Calculated properties

compound	space group	system	theory	remark	result
bare Cu(111) surface	-	reaction Hf(OtBu)4 → C16H35HfO4* + H* (by C-H scission; Hf(OtBu)4 = tetrakis(tert-butoxo)hafnium), 1.48 nm² surface unit cell	optB88-vdW//r2SCAN+rVV10	not checked against measurements	reaction energy (from the separated reactants to the adsorbed products, with the surface annealed) -0.40 eV
the reaction Ni(acac)2* → Ni(acac)* + acac* on Al/Ni-terminated NiAl(110)	-	acac: acetylacetonate	harmonic transition-state theory on RPBE//rev-vdW-DF2	no saddle was found on the path	log10 of the forward rate constant in s⁻¹ (200 °C) 9.5; log10 of the forward rate constant in s⁻¹ (300 °C) 10.3; log10 of the forward rate constant in s⁻¹ (400 °C) 10.8; log10 of the backward rate constant in s⁻¹ (300 °C, per site at unit coverages) 2.2; log10 of the reaction probability per collision from the gas (300 °C) -8.2
InP	F-43m, cubic	Li interstitial at the In-core Lomer dislocation, Burgers vector 1/2⟨110⟩, line along ⟨110⟩, glide plane (001), core structure: 5/7 ring, one defect per 16.7 Å of line	HSE06 on r2SCAN geometries	the same calculation in r2SCAN missed its lab check in Si; includes the potential of a charged line, which depends on the cell; the crystal between the cell's cores is strongly sheared	binding energy to the dislocation (positive if they attract, Fermi level 0.59 eV above the valence band) 0.50 eV; binding energy to the dislocation (positive if they attract, Fermi level 0.91 eV above the valence band) 0.50 eV
amorphous SiO₂ surface with an OH density of 4.1 nm⁻²	-	reaction [C2H3O2]* + CoCp2 → C5H5* + [C2H3O2]Co(C5H5) (CoCp2 = bis(cyclopentadienyl)cobalt) at a full inhibitor layer of acetic acid (bound by AcOH + OH* → C2H3O2* + H2O; 3.4 per nm²), less one molecule per cell,, surface cell area 1.45 nm², p = 10 Pa	transition-state theory on HSE06-D3(BJ)//r2SCAN+rVV10	not checked against measurements; a higher saddle may lie on the way; from a constrained structure, not a true saddle; one patch of a glass that a learned potential made; the slab has a lower form; with estimated vibrations	log10 of the net rate per site in s⁻¹, ignoring competing reactions (150 °C) -21.7; log10 of the net rate per site in s⁻¹, ignoring competing reactions (250 °C) -17.8; log10 of the net rate per site in s⁻¹, ignoring competing reactions (350 °C) -15.1
amorphous indium-zinc oxide (5:1 In:Zn)	-	O atom (bonded to 4 In; 3.23 Å from the defect) at interstitial H (charge +1; as a hydroxyl; nearest metals In at 2.4 Å, Zn at 2.5 Å, In at 2.6 Å, Zn at 2.9 Å and In at 3.2 Å)	r2SCAN meta-GGA	not checked against measurements; a learned potential made the glass; without the cell's charged background, about 0.2 eV higher per unit of positive charge; with the core hole its sign may differ	initial-state O 1s binding-energy shift (relative to its element's mean in the defect-free film) 0.39 eV; initial-state O 1s binding-energy shift (relative to the same atom without the defect) 0.07 eV
the gas-phase ion-pair formation e⁻ + VBr → V⁺ + Br⁻ + e⁻	-	-	CCSD(T)//ωB97X-D3(BJ)	not checked against measurements	thermochemical threshold energy at 0 K 7.15 eV
LiSnS₂	R-3m, rhombohedral	r2SCAN-relaxed structure	r2SCAN meta-GGA	the lattice has imaginary phonons at 295 K in one or more functionals	product ρλ of resistivity and mean free path (constant mean free path, along a) 19.1 ×10⁻¹⁶ Ω m²; product ρλ of resistivity and mean free path (constant mean free path, along c) 23.7 ×10⁻¹⁶ Ω m²; product ρλ of resistivity and mean free path (constant mean free path, from the conductivity's mean over directions) 20.4 ×10⁻¹⁶ Ω m²
Hf₀.₅Zr₀.₅O₂, polar orthorhombic phase (Pca21)	-	zero external stress, one Hf₁₆Zr₁₆O₆₄ SQS supercell, one domain, index 1 for the long axis and 3 for the polar axis, pointing along P relative to fluorite	r2SCAN meta-GGA	not checked against measurements	elastic constant C11 373 GPa; elastic constant C22 403 GPa; elastic constant C33 395 GPa; elastic constant C23 130 GPa; elastic constant C13 108 GPa; elastic constant C12 143 GPa
Ga-site-doped GaAs (F-43m) with 6.9×10²⁰ Cd atoms per cm³ (3.12% of that sublattice)	-	periodically repeated neutral dopants, lattice constants fixed at the undoped r2SCAN values	r2SCAN meta-GGA	not checked against measurements	calculated change in the band gap from the dopants' lattice strain alone -0.051 eV
amorphous In₂O₃	-	In atom (bonded to 5 O; to 4 O without the defect; 3.60 Å from the defect) at an O vacancy (charge +2; the missing O was bonded to 4 In; nearest metals In at 2.2 Å, In at 2.3 Å, In at 2.3 Å, In at 2.7 Å and In at 3.6 Å)	r2SCAN meta-GGA	not checked against measurements; a learned potential made the glass; includes a lasting rearrangement of the glass; without the cell's charged background, about 0.2 eV higher per unit of positive charge; with the core hole its sign may differ	initial-state In 1s binding-energy shift (relative to its element's mean in the defect-free film) -0.15 eV; initial-state In 1s binding-energy shift (relative to the same atom without the defect) -0.27 eV
amorphous In-Ga-Zn oxide (In:Ga:Zn = 2:1:1)	-	O atom (bonded to 1 In, 1 Ga and 1 Zn at 1.82 to 2.10 Å), defect-free, quenched sample 5	LAK on r2SCAN geometries	such values missed their lab check; a learned potential made the glass	quadrupole coupling C_Q of ¹⁷O 3.36 MHz
neutral Sr atom interacting with a neutral I atom in vacuum	-	CM-frame energies, classical scattering off the repulsive wall of the lowest electronic state found	scalar-relativistic r2SCAN	not checked against measurements	momentum-transfer cross section (at 100 eV) 5.95 Å²; momentum-transfer cross section (at 300 eV) 3.55 Å²; momentum-transfer cross section (at 1000 eV) 1.89 Å²; momentum-transfer cross section (at 3000 eV) 0.998 Å²
(001)-oriented silicon (2×1 surface, bare apart from the active site)	-	band of the bend of GeH bonded to three Si (4 modes per cell) at the reacting site before the step H* + H* → H2(g) (at neighbouring atoms of two dimers in one row (Ge-H and Ge-H)), 2.4 nm² supercell	r2SCAN+rVV10	-	harmonic wavenumber of the band's lowest mode 544 cm-1; harmonic wavenumber of the band's highest mode 579 cm-1
COS adsorbed on the amorphous HfO₂ surface carrying 6.7 OH per square nanometre	-	undissociated, 0.84 molecules/nm²	ωB97M-V//r2SCAN+rVV10	not checked against measurements; one small patch, and a learned potential made the glass	adsorption energy (negative if bound) -0.58 eV
Heusler Ni₂CuSb	-	r2SCAN-relaxed structure	LAK	the lattice has imaginary phonons at 295 K in one or more functionals	mean Fermi velocity 7.08 ×10⁵ m/s
Ir(CH₂CHCH₂)(CO)* → Ir(CO)* + CH₂CHCH₂* on Si-terminated IrSi(011) (lattice parameters b < a < c)	-	-	optB88-vdW//rev-vdW-DF2	this method puts whole depositions too far uphill	reaction energy (each species adsorbed separately) -0.02 eV
gaseous SnMe3F	-	name: fluorotrimethyltin	ωB97X-D3(BJ)	-	Hirshfeld charge on the Sn atom 0.61 e; Hirshfeld charge on each methyl ligand -0.09 e; Hirshfeld charge on the F atom -0.34 e
zinc-blende GaAs	F-43m, cubic	F on the As site, charge +2, atom: F with 2 Ga at 2.06 to 2.07 Å, part of the defect	HSE06 ΔSCF on r2SCAN geometries	such values missed their lab check, which had only other elements; one k-point can split like atoms by about 0.3 eV	core-level F 1s binding-energy shift (relative to F on As's site at charge 0) 0.67 eV
amorphous ZrO₂ film on amorphous Al₂O₃	-	O atom (bonded to 2 Al at 1.73 to 1.76 Å with an angle of 115°; 3.3 Å from the defect's centre; 4.7 Å into the amorphous Al2O3 from the interface) at an O vacancy (charge 0; 5.2 Å into the amorphous Al2O3 from the interface) in a stack	r2SCAN ΔSCF on HSE06 geometries	atoms' shifts narrowly missed their lab check; one small model of the interface	core-level O 1s binding-energy shift (relative to the same atom without the defect) -0.05 eV
gas-phase dissociation CHF=CF⁻ → CHFC + F⁻	-	parent molecule: 1,2-difluorovinyl radical	ωB97M-V//ωB97X-D3(BJ)	not checked against measurements	dissociation energy at 0 K 3.01 eV
gaseous BiPh3	-	name: triphenylbismuth	ωB97X-D3(BJ)	-	zero-point energy 7.452 eV
gaseous As(SH)	-	name: (sulfanyl)arsenic	ωB97M-V//ωB97X-D3(BJ)	not checked against measurements	vertical ionization energy 8.24 eV; adiabatic ionization energy 8.12 eV; vertical electron affinity 1.25 eV; adiabatic electron affinity 1.32 eV; anion vertical detachment energy 1.35 eV
Cl at the Σ9 symmetric tilt GB in fcc Ir with boundary plane (221) and tilt axis [1-10]	-	1.13 solute atoms/nm²	r2SCAN meta-GGA	this method missed its lab check	segregation energy from its most stable site in bulk Ir (negative if bound) (most stable site) -1.86 eV
bare W(110)	-	reaction toluidine → C7H8N* + H* (by C-H scission; toluidine = p-toluidine), 1.13 nm² cell, gas at 10 Pa	transition-state theory on r2SCAN+rVV10	this method missed its lab check on sticking probabilities	Arrhenius activation energy of the reaction from the adsorbed state (250 °C) 0.46 eV; log10 of the prefactor of the reaction from the adsorbed state in s⁻¹ (250 °C) 12.7; log10 of the rate constant of the reaction from the adsorbed state in s⁻¹ (250 °C) 8.2; log10 of the reverse rate constant in s⁻¹ (250 °C) 0.6; log10 of the reaction probability per collision (250 °C) 0.0
gas-phase formation of MoOCl₂I and SiH₂ClI from MoOCl₃ and SiH₂I₂ via ligand exchange	-	-	CCSD(T)//ωB97X-D3(BJ)	not checked against measurements	reaction enthalpy at 298 K -29.1 kJ/mol
neutral Cl atom interacting with a neutral Re atom in vacuum	-	energies in the center-of-mass system, collision at zero impact parameter, lowest state found	scalar-relativistic Hartree-Fock	not checked against measurements	distance of closest approach (at 300 eV) 0.832 Å; distance of closest approach (at 1000 eV) 0.593 Å; distance of closest approach (at 3000 eV) 0.4193 Å
O vacancy near the interface of Hf₀.₅Zr₀.₅O₂/SiO₂ on the (001) surface of Si	-	0.1 Å into the amorphous SiO2 from interface 3, the second interface of SiO2 with Hf0.5Zr0.5O2, at a site bonded to 2 Hf + 1 Zr	HSE06 hybrid DFT	one site in one model; this method missed its lab check	transition level above valence band of Si (+1/0) 0.36 eV; transition level below conduction band of Si (+1/0) 0.77 eV; transition level above valence band of amorphous Hf0.5Zr0.5O2 (+1/0) 3.65 eV; transition level below conduction band of amorphous Hf0.5Zr0.5O2 (+1/0) 1.66 eV; transition level above valence band of amorphous SiO2 (+1/0) 4.22 eV; transition level below conduction band of amorphous SiO2 (+1/0) 3.26 eV
AbA-BcB-AbA-stacked WS₂/MoS₂/WS₂ heterotrilayer	-	sites labeled bottom to top, uppercase for anions and lowercase for cations, strained to the same lattice parameter	optB86b-vdW	not checked against measurements	valence band maximum relative to the vacuum above -5.442 eV; conduction band minimum relative to the vacuum above -4.295 eV
amorphous In-Ga-Zn oxide (In:Ga:Zn = 1:2:1)	-	Ga atom (bonded to 4 O; 2.46 Å from the defect) at an O vacancy (charge +2; the missing O was bonded to 3 Ga; nearest metals Ga at 2.5 Å, Ga at 2.6 Å, Ga at 2.8 Å, Zn at 3.5 Å and Ga at 3.6 Å)	LAK on r2SCAN geometries	such values missed their lab check; a learned potential made the glass; includes a lasting rearrangement of the glass	quadrupole coupling C_Q of ⁷¹Ga 22.6 MHz
layered hexagonal (held flat) AlN with In on 16.7% of the cation sites	-	clamped to the wurtzite phase's (0001) plane at +2% biaxial strain, one quasi-random Al40In8N48 cell	HSE06 on r2SCAN+rVV10 geometries	this method missed its lab check	calculated band gap (counting any defect levels) 3.56 eV
Al	Fm-3m, cubic	pure shear stress on the (111) plane in the [11-2] direction	r2SCAN meta-GGA	-	strain normal to the plane (at 1.4% shear strain) 0.0 %; strain normal to the plane (at 3.5% shear strain) 0.1 %; strain normal to the plane (at 7% shear strain) 0.5 %; strain normal to the plane (at 10.5% shear strain) 1.0 %; strain normal to the plane (at 14% shear strain) 1.7 %
gas-phase reaction SeH(hmds) → Se + SiMe3(NHSiMe3)	-	hmds: bis(trimethylsilyl)amido	CCSD(T)//PBE0-D3(BJ)	not checked against measurements; the products need a change of spin	activation enthalpy at 298 K (one step) 135.8 kJ/mol